Simulation summary

PtAgF₆ (R-3), Cl substituting for F (Cl_F), 1/24 substitution by HSE -> density of states N(E) averaged over approximately EF ± 0.4 eV 0.457 states/eV per atom
TaRhSi (Pnma), Ti substituting for Ta (Ti_Ta), 1/8 substitution by r²SCAN (remark: doubtful: the average over energy may be far from the value at the Fermi level itself, and can even change the other way) -> density of states N(E) averaged over approximately EF ± 0.4 eV 0.381 states/eV per atom
Ni2CuTe6 (C2/m) by LDA -> density of states N(E) averaged over approximately EF ± 0.4 eV 0.575 states/eV per atom
TiMo₃Se₆Te₂ (Imm2), Br substituting for Se (Br_Se) (next to 3 Mo), 1/12 substitution by r²SCAN-L -> density of states N(E) averaged over approximately EF ± 0.4 eV 0.361 states/eV per atom
In₅N₂PAs₂ (Cm), neutral As vacancy (V_As) (site 1 of 2), supercell of 30 atoms by HSE -> density of states N(E) averaged over approximately EF ± 0.4 eV 0.107 states/eV per atom
AuIn2Sn2Sb (R-3m), neutral In vacancy, 24-atom cell by r²SCAN (remark: doubtful) -> density of states N(E) averaged over approximately EF ± 0.4 eV 0.457 states/eV per atom
Sc4AuSeS2 (P2/m) by GGA-PBEsol -> density of states N(E) averaged over approximately EF ± 0.4 eV 0.585 states/eV per atom
HfRuPdGa (I-4m2), Zr substituting for Hf (Zr_Hf), 1/8 substitution by HSE -> density of states N(E) averaged over approximately EF ± 0.4 eV 0.223 states/eV per atom
Ti₃Al₂ (R-3m) by WC -> density of states N(E) averaged over approximately EF ± 0.4 eV 0.922 states/eV per atom, spin polarization P close to the Fermi level -1.03 %, maximum atom-resolved spin moment 0.520 μB
Au₃GaAl₂ (P2₁/m), neutral Al self-interstitial (Alᵢ), supercell of 24 atoms by HSE -> density of states N(E) averaged over approximately EF ± 0.4 eV 0.188 states/eV per atom
Sn₃Si₄C₃ (P1), P substituting for C (P_C) (site 3 of 3), 1/9 substitution by r²SCAN -> density of states N(E) averaged over approximately EF ± 0.4 eV 0.183 states/eV per atom
LaSc2Zn (P4/mmm) by HSEsol -> density of states N(E) averaged over approximately EF ± 0.4 eV 0.858 states/eV per atom
Hf₈Al₄CN₃ (P-3m1), neutral Hf vacancy (V_Hf) (site 4 of 4), supercell of 48 atoms by r²SCAN -> density of states N(E) averaged over approximately EF ± 0.4 eV 0.329 states/eV per atom
NbAu2 (P6/mmm), Ti substituting for Au, 1 in 18 by HISS -> density of states N(E) averaged over approximately EF ± 0.4 eV 0.304 states/eV per atom, spin polarization P close to the Fermi level 12.01 %, maximum atom-resolved spin moment 1.296 μB
paramontroseite VO₂ by LAK -> density of states N(E) averaged over approximately EF ± 0.4 eV 0.369 states/eV per atom, spin polarization P close to the Fermi level 99.98 %, maximum atom-resolved spin moment 1.103 μB
PdPtSb2 (P-3m1), Sn substituting for Sb, 1 in 18 by HSE -> density of states N(E) averaged over approximately EF ± 0.4 eV 0.384 states/eV per atom
Ce₂CoIr₃B₄C₂ (C222) by r²SCAN -> density of states N(E) averaged over approximately EF ± 0.4 eV 0.880 states/eV per atom, excess enthalpy over a mechanical mixture of I4/mmm CeIr₂B₂C and I4/mmm CeCo₂B₂C 0.565 meV atom⁻¹
Ba₂Mg₃Ag (R-3m), neutral Ag vacancy (V_Ag), supercell of 24 atoms by GGA-PBEsol -> density of states N(E) averaged over approximately EF ± 0.4 eV 0.895 states/eV per atom
ZrW₂MoN₂ (P4mm), B substituting for N (B_N) (next to 1 Mo and 5 W), 25% B doping by GGA-PBEsol -> density of states N(E) averaged over approximately EF ± 0.4 eV 0.655 states/eV per atom
MgYCu (Pbcm), Al substituting for Mg, 1 in 8 by SG4 -> density of states N(E) averaged over approximately EF ± 0.4 eV 0.696 states/eV per atom
Mn3N2 (P4/mmm), Y substituting for Mn (14-fold site), 1 in 24 by GGA-PBEsol -> density of states N(E) averaged over approximately EF ± 0.4 eV 0.635 states/eV per atom, spin polarization P close to the Fermi level -4.23 %, total spin moment ms of the cell 2.537 μB, maximum atom-resolved spin moment 2.690 μB
LaRuCo₂ (R3m), Ba substituting for La (Ba_La), 1/8 substitution by r²SCAN -> density of states N(E) averaged over approximately EF ± 0.4 eV 0.795 states/eV per atom, spin polarization P close to the Fermi level -28.70 %, total spin moment ms of the cell 23.79 μB, maximum atom-resolved spin moment 1.516 μB
GdOs₂Si₂ (I4/mmm), Fe substituting for Os (Fe_Os), 1/10 substitution by GGA-PBEsol -> density of states N(E) averaged over approximately EF ± 0.4 eV 0.645 states/eV per atom, spin polarization P close to the Fermi level -6.03 %, total spin moment ms of the cell 35.19 μB, maximum atom-resolved spin moment 7.008 μB
Ru4Zn2SnGe (P4/mmm), neutral Ge-on-Zn antisite (8-fold site), 32-atom cell by BEEF-vdW -> density of states N(E) averaged over approximately EF ± 0.4 eV 0.844 states/eV per atom